Simulation summary

alpha-Al2O3 (space group R-3c), Tc on Al's site, net spin 1 μB at charge -1 and 0 μB at charge -2 by DFT-HSE06 (remark: a lower electronic state was found; such barriers missed their lab check, and real ones can be far lower) => classical electron capture barrier at charge -1 from the configuration coordinate diagram 0.00 eV, E$_{b}$ (Marcus), electron capture, q = -1 0.00 eV
interstitial H atom in the vicinity of the a-HfO$_{2}$/a-SiO$_{2}$ interface, 4.0 Å into the amorphous HfO2 from interface 1, bonded to 1 O at charge +2, bonded to 3 Hf at charge -1 by DFT-r2SCAN (remark: one site in one model; one charge is only metastable; the glass itself may hold the carrier; not converged with the cell's size; the same calculation in HSE06 missed its lab check) => thermodynamic transition level ε(+2/+1) relative to the valence band maximum of amorphous HfO$_{2}$ -0.52 eV
aqueous [Zn(C$_{10}$H$_{8}$N$_{2}$)(H$_{2}$O)$_{4}$]²⁺ ion, octahedral, singlet, ligand bound by 2 ring N; ligand, in any protonation state: 2,2′-bipyridine by ωB97M-V/SMD//B3LYP-D4 with no outer waters => HOMO level -9.294 eV, E$_{LUMO}$ (possibly a diffuse state) -0.314 eV, continuum solvation free energy ΔG$_{solv}$ -767.3 kJ mol⁻¹, dipole moment about the center of mass 12.32 D
a shorted capacitor of wurtzite AlN (0001) between WSi2(110) electrodes, 8 cation planes thick, tetragonal WSi2 strained to fit the film, abrupt single-domain model, polarized from bottom to top, with one N vacancy in the outermost layer at the top interface, one per 75 Å², neutral cell, planes counted from the interface that the polarization points away from by r²SCAN+rVV10 (remark: not checked against measurements; an electrode reconstructed) => average cation charge from Bader analysis in cation layer 1 2.39 e, average cation charge from Bader analysis in cation layer 2 2.40 e, average cation charge from Bader analysis in cation layer 3 2.40 e, average cation charge from Bader analysis in cation layer 4 2.40 e, average cation charge from Bader analysis in cation layer 5 2.40 e, average cation charge from Bader analysis in cation layer 6 2.40 e
amorphous oxide with a metal composition of In:Ga:Zn = 1:1:2, O atom (bonded to 2 Ga and 1 Zn; 3.11 Å from the defect) at interstitial H (charge -1; as H on metal; nearest metals Zn at 1.6 Å, Ga at 1.7 Å, Ga at 3.5 Å, In at 3.5 Å and In at 3.6 Å) by DFT-r2SCAN (remark: not checked against measurements; a learned potential made the glass; usually not the lowest form at this charge; without the cell's charged background, about 0.2 eV higher per unit of positive charge; with the core hole its sign may differ) => initial-state O 1s core-level binding energy shift relative to the O average in the defect-free film 0.28 eV, initial-state chemical shift of the O 1s XPS binding energy from the same atom's defect-free value -0.15 eV
rhombohedral perovskite lanthanum aluminate, $\mathrm{P_{i}}$ center, with the pure elements as reservoirs by DFT-HSE06 (remark: a lower state may be missing; not checked against measurements) => formation energy ΔE$_{f}$ with the Fermi level at the center of the bandgap 6.45 eV, most stable charge state with the Fermi level at midgap 3 e, formation energy (charge +3, Fermi level at VBM) -1.77 eV, formation energy (charge +1, Fermi level at VBM) 4.42 eV, formation energy (charge -1, Fermi level at VBM) 11.90 eV
the gas-phase protolysis IrCl3 + (CH3)2NNH2 → Ir(CH3N(CH3)NH)Cl2 + HCl by ωB97M-V//ωB97X-D3(BJ) (remark: this method missed its lab check on transition metals' reaction enthalpies; strong spin-orbit coupling is left out) => enthalpy of reaction at 298 K -95.3 kJ mol⁻¹, ΔG of reaction at 100 °C and 1 bar -76.5 kJ mol⁻¹, ΔG of reaction at 200 °C and 1 bar -71.4 kJ mol⁻¹, ΔG of reaction at 300 °C and 1 bar -66.6 kJ mol⁻¹, ΔG of reaction at 400 °C and 1 bar -61.8 kJ mol⁻¹
Si$_{0.5}$Ge$_{0.5}$(100) with OH on the Si atom and H on the Ge atom of every dimer, alternating sides along the row, band of the Si-O stretch of OH bonded to Si (mixed with the motion of the slab's own bonds; bend of OH bonded to Si; 2 modes per cell) at the reacting site after the step O-H* + HfCl4 → O-HfCl3* + HCl, 1.2 nm² cell by DFT-PBEsol (remark: not checked against measurements; one random arrangement of the alloy; the product may have lower forms; rough, from few k-points) => total in-plane IR intensity per cell (both components added) 90 km/mol
amorphous oxide of Ga and Zn in the atomic ratio 5:1, Ga atom (bonded to 4 O; to 5 O without the defect; 1.96 Å from the defect) at an O vacancy holding one H (charge +1; as H on metal; the missing O was bonded to 3 Ga; nearest metals Ga at 1.6 Å, Ga at 2.0 Å, Ga at 3.0 Å, Ga at 3.1 Å and Zn at 3.3 Å) by DFT-r2SCAN (remark: such values missed their lab check; a learned potential made the glass; includes a lasting rearrangement of the glass) => ⁷¹Ga quadrupole coupling constant (C_Q) 12.8 MHz, electric-field-gradient (EFG) asymmetry η 0.88
amorphous oxide of Ga and Zn in the atomic ratio 2:1, Ga atom (bonded to 4 O; 3.17 Å from the defect) at interstitial H (charge -1; as a hydroxyl; nearest metals Ga at 2.5 Å, Zn at 2.5 Å, Zn at 2.5 Å, Ga at 3.0 Å and Ga at 3.0 Å) by DFT-r2SCAN (remark: not checked against measurements; a learned potential made the glass; metals trap two of the electrons; includes a lasting rearrangement of the glass; without the cell's charged background, about 0.2 eV higher per unit of positive charge; with the core hole its sign may differ) => initial-state Ga 1s core-level binding energy shift relative to the Ga average in the defect-free film 0.40 eV, initial-state chemical shift of the Ga 1s XPS binding energy from the same atom's defect-free value 0.06 eV
zirconium silicate (space group No. 141), $\mathrm{Ru_{Zr}}$ center, with the pure elements as reservoirs by r²SCAN with HSE06 band edges (remark: not checked against measurements) => formation energy ΔE$_{f}$ with the Fermi level at the center of the bandgap 10.67 eV, most stable charge state with the Fermi level at midgap -1 e
reaction Al(CH3)2(Cp)* → Al(CH3)2* + (Cp)* on Al-terminated NiAl(100) by harmonic transition-state theory on optB88-vdW//rev-vdW-DF2 (remark: the same calculation in rev-vdW-DF2 missed its lab check on barriers; no saddle was found on the path) => log10 of the reverse rate constant in s⁻¹ at 300 °C, per site at unit coverages 7.4, log10 of the reaction probability per incident gas molecule at 300 °C 0.0
bare RuAl(110), ordered monolayer of the phosphonic acid C11H26NO3P (R-PO(OH)2 → RPO3H* + ½ H2, R = 11-aminoundecyl), 3.19 molecules per nm², 2 per cell by BEEF-vdW on rev-vdW-DF2 geometries (remark: not checked against measurements; r2SCAN+rVV10's magnetism here may be an artefact) => average reaction energy per adsorbate (uncoated surface and gas as reference, negative = favourable) -2.32 eV, Φ$_{bare}$ 4.91 eV
aqueous oxidation of the Si-Si bond of SiH2-SiH2 in the ring SiH2(SiH2)4 (a cluster model of amorphous silicon) by peracetic acid, 3 further explicit waters, etchant at 1 mol/L, multistep oxidation by r²SCAN-D4/SMD//B3LYP-D4 (remark: this method missed its lab check) => complexation free energy at 25 °C (reactant complex minus separated reactants) 23.1 kJ mol⁻¹, ΔG of the adduct intermediate with respect to the separate reactants at 25 °C 80.8 kJ mol⁻¹, G(TS2) − G(separated reactants) for Si–O bond making, Si–Si and O–O bond breaking and H transfer at 25 °C 76.0 kJ mol⁻¹, G(product complex) − G(separated reactants) at 25 °C -453.4 kJ mol⁻¹
wurtzite AlN (space group P63mc), Ga on Al's site next to Li on Al's site, charge -2, atom: N with 2 Al at 1.81 Å, 1 Ga at 1.88 Å and 1 Li at 2.01 Å, 1.9 Å from the defect by PBEsol ΔSCF on r²SCAN geometries (remark: such values missed their lab check) => ΔBE(N 1s) vs. defect-free bulk -1.89 eV
elementary step H$_{2}$* → 2 H* on the Si-terminated (111) surface of CoSi$_{2}$ bearing 9.9 preadsorbed Cl per nm², 1.12 nm² cell by r²SCAN+rVV10//rev-vdW-DF2 (remark: the same calculation in rev-vdW-DF2 missed its lab check on clean surfaces' barriers; the layer has a lower arrangement that the search missed; the barrier may be too high, as the path starts above the reactants' lowest state; the surface itself rearranges; counts from the reactant's rearranged layer; the top may be too high, as its layer is in a higher form than the reactant's; may include a further rebuilding of the surface; DFT didn't follow the whole path; the clean surface's value is doubtful) => E$_{TS}$(covered) − E$_{TS}$(clean), both relative to the gas phase 1.22 eV
near-surface H diffusion into the Al-terminated Al$_{3}$Ti(110) slab, the most weakly bound atom of an adsorbed layer of 10.0 H atoms/nm² (7 per cell), with the others left on the surface, from its most stable site up to 2.15 Å deep to that 2.15 to 5 Å deep by rev-vdW-DF2 (remark: not checked against measurements) => overall energy barrier without zero-point correction 0.98 eV, ZPE correction to the activation energy -0.02 eV, attempt frequency ν$_{0}$ (T = 300 °C) 9.4e+12 s⁻¹
c-silicon, $\mathrm{Au_{Si}}$-$\mathrm{Ge_{Si}}$ complex, net spin 2 μB at charge +1 and 3 μB at charge 0 by r²SCAN + one-dimensional multiphonon theory with HSE06 coupling (remark: the spin is unsure; from an extrapolated curve; such values missed their lab check badly, and real capture can be far faster) => direct MPE hole capture cross section at room temperature (initial charge 0) 4.9e-15 cm²
bcc W Σ5 (210)[001] symmetrical tilt grain boundary with S impurity, substituting on the most compressed W site, one solute atom per 0.90 nm² by DFT-r2SCAN (remark: this method missed its lab check) => energy change on moving the solute from a substitutional site in bulk W to the segregation site -1.50 eV
a free-standing (001) film of 6 cation layers cut from polar orthorhombic (Pca21) Hf0.5Zr0.5O2, polar axis c, Hf and Zr in alternate planes, 1×2 cell, with 2 × (OH⁻ added on the positive face and H⁺ added on the negative face), doped with 1 Ba for Hf and 1 O vacancy per 53 Å² cell, dopants in the outermost cation layer at the polarization's positive face by PBEsol on r²SCAN+rVV10 geometries (remark: not checked against measurements; includes a lasting rearrangement of the host) => ΔE$_{sol}$ per Ba, B1 BaO → m-HfO$_{2}$ -1.811 eV per Ba
indium gallium zinc oxide (space group No. 160), $\mathrm{Co_{Ga}}$ center, ordered model, neutral, 2 unpaired electrons, 1e20 defects/cm³ by HSE06 (partly with r²SCAN force constants) + T-matrix and Boltzmann transport (remark: the same calculation in r2SCAN missed its lab check; leaves out scattering by the defect's spin or reorientation; the real, disordered material conducts heat much less well) => mean inverse phonon lifetime at 1.5 THz from the defect mass difference alone 0.012 ns⁻¹
cubic indium phosphide (space group No. 216), $\mathrm{As_{In}}$ center, charge +1, spin 1/2, about Td symmetry, nucleus: P with 4 In at 2.56 to 2.57 Å, 4.23 Å from the atom with the most spin, mean of 12 alike by PBEsol on HSE06 geometries => site spin magnetisation (Voronoi-cell integration) 0.011 electrons
beta-gallium oxide, $\mathrm{Mg_{Ga}}$-$\mathrm{Si_{Ga}}$ complex, in its lowest form at each charge by DD-r²SCAN (remark: not checked against measurements) => relaxation volume in charge state 0 -1.7 Å^3, slope of the defect formation energy versus biaxial strain in the (001) plane (tensile positive) for charge state 0 10 meV/%, ∂E$_{form}$/∂ε for [100] uniaxial loading with free lateral relaxation, tensile strain positive, charge 0 -9 meV/%
PtAl2 (space group Fm-3m), free-standing 3.15 nm thick (100) film, 21 atomic layers, both faces Al-terminated, 300 K, current along [001] by RPBE on rescaled r²SCAN geometries (remark: not checked against measurements) => conductance per unit width in the ballistic limit (Fermi energy shifted by -0.2 eV) 33.2 G₀/nm, conductance per unit width in the ballistic limit (Fermi energy shifted by -0.1 eV) 32.8 G₀/nm, conductance per unit width in the ballistic limit (Fermi energy shifted by +0.1 eV) 32.1 G₀/nm, conductance per unit width in the ballistic limit (Fermi energy shifted by +0.2 eV) 32.8 G₀/nm
a 4-atom Nb cluster on monolayer WSe2, lowest form found, unreacted with the surface by HSE06+D3(BJ)//r²SCAN+rVV10 (remark: the same calculation in r2SCAN+rVV10 missed its lab check; the intact adatom is only metastable) => E$_{b}$ = [n E$_{adatom}$/slab − E$_{cluster}$/slab − (n − 1) E$_{slab}$]/n 1.92 eV
amorphous oxide with a metal composition of In:Ga:Zn = 1:2:1, O atom (bonded to 1 In and 2 Ga at 1.82 to 2.21 Å), defect-free, quenched sample 6 by HSE06 on r²SCAN geometries (remark: such values missed their lab check; a learned potential made the glass) => C_Q(¹⁷O) 5.34 MHz
fluorinated wurtzite ZnO(0001), with 5.6 bridging F per nm², etch step *ZnF2 + HF(g) → *ZnF2-F + H (on 1 O), where F is shared with Zn and Zn (HF splitting its H-F bond), 1.08 nm² cell by RPBE//r²SCAN+rVV10 (remark: not checked against measurements; the polar slab has an unscreened field) => pre-reaction adsorption energy (negative = favorable) -0.57 eV, relative energy of the product (separated reactants = 0) -0.23 eV
amorphous oxide with a metal composition of In:Ga:Zn = 1:3:6, O atom (bonded to 1 In, 1 Ga and 2 Zn at 1.85 to 2.30 Å), defect-free, quenched sample 7 by DFT-r2SCAN (remark: such values missed their lab check; a learned potential made the glass) => C_Q(¹⁷O) -4.04 MHz, electric-field-gradient (EFG) asymmetry η 0.24
the first transition state in the aqueous cleavage of the Ti-O bond of TiF3-OSi(OH)3 (a cluster model of a silicate of Ti) by F⁻, 3 further explicit waters, etchant at 1 mol/L, a path on which the metal first binds the new group; at this point: Ti-F forms and 2 H transfers by ωB97M-V/SMD//B3LYP-D4 => WBI of the Ti–O bond to the leaving group 0.56, IAO charge on the central Ti atom 1.59 e, IAO charge on the leaving O -0.99 e, bond order (Wiberg) of the nascent Ti–F bond 0.22
TiO$_{2}$ in the amorphous state, one H2O molecule, at one cell's bottleneck, in a ring of 7 Ti and 7 O atoms, centred 1.6 Å from the nearest atom of the undisturbed glass, closest contact H to O 1.48 Å by r²SCAN+rVV10 (remark: not checked against measurements; a learned potential made the glass; bonds of the glass change; for the intact gas, which may also react with the glass; a lower path may be missing) => activation energy for permeation, from the gas phase to the top of the easiest path through the glass 1.54 eV, E$_{TS}$ − E$_{min}$ for diffusion (TS: highest point of the easiest path through the glass, min: lowest-energy site) 2.26 eV, zero-point energy correction to the permeation barrier 0.11 eV
CuAu-I ordered InGaAs$_{2}$, $\mathrm{S_{As}}$-$\mathrm{V_{In}}$ complex, In and Ga in alternate (001) planes (the real alloy is mostly random), charge -2 by DFT-r2SCAN (remark: such values missed their lab check, which had only other elements; one k-point can split like atoms by about 0.3 eV) => initial-state shift in In 3d core-electron binding energy (ΔCEBE) from its perfect-crystal value, for a single atom 5.1 Å from the defect center -0.52 eV, initial-state Ga 2p core-level binding-energy shift relative to the perfect crystal, averaged over 2 atoms 5.2 Å from the defect center -0.59 eV
one Fe interstitial in FSG (SiOF) with 7% F, charge -1, Fermi level at mid-gap, mean over cells' lowest sites by HSE06 on r²SCAN geometries (remark: not checked against measurements; the glass is a bond-switching model) => E$_{sol}$ (ref. free Fe atom) 1.99 eV